r2SCAN+rVV10 predicts that ordered Ga₀.₂₅Al₀.₇₅ (211) [Pm3̄m, #221] has a surface energy of 1.02 J/m2.